- BaRhSbO6 [P312], Pd substituting for Rh, 1 in 6: hybrid DFT (HSE06) substitution energy 1.93 eV
- Y3RuO7 [C2221], Ir substituting for Ru, 1 in 4: MS0 (remark: not the ground state; doubtful: it includes the strain energy of another functional's geometry) substitution energy 1.54 eV
- SnGe2Si9 [Cm], Ga substituting for Sn, 1 in 4: WC (remark: doubtful: it includes the strain energy of another functional's geometry) substitution energy -0.02 eV
- monoclinic Pt2 Te3 [#12], Li_Pt center (next to 3 Pt and 3 Te), 1-in-12 replacement: TM (remark: doubtful: it includes the strain energy of another functional's geometry) substitution energy 0.60 eV
- cubic titanium trialuminide, Hg_Al center, 1-in-24 replacement: r2SCAN+SOC substitution energy 0.39 eV
- rhombohedral Co1 Mn3 Si2 V2 [#160], Ni_Co center, 1-in-4 replacement: SevenNet-l3i5 (machine-learned potential) substitution energy 0.40 eV
- cubic Al1 Co1 Ni1 Ta1 [#216], Zr_Ta center, 1-in-8 replacement: DFT (r2SCAN) (remark: doubtful: it includes the strain energy of another functional's geometry) substitution energy -1.85 eV
- geikielite (magnesium titanate), Ge_O center, 1-in-24 replacement: DFT (r2SCAN) substitution energy 10.46 eV
- hexagonal O11 Sr1 Ta4 [#182], Y_Ta center (site 1 of 2), 1-in-8 replacement: hybrid DFT (HSE06) (remark: doubtful: it includes the strain energy of another functional's geometry) substitution energy 4.43 eV
- orthorhombic Ag4 In1 Sr2 Zn3 [#21], Cu_Zn center (8-fold site), 1-in-9 replacement: DFT (r2SCAN) substitution energy 0.46 eV
- rhombohedral C1 Hf2 Sn1 [#166], Y_Hf center, 1-in-14 replacement: MS1 (remark: doubtful: it includes the strain energy of another functional's geometry) substitution energy 0.10 eV
- cubic As1 Cu3 S4 [#215], vanadium on the Cu site, 1-in-12 replacement: DFT (PBEsol) substitution energy -1.28 eV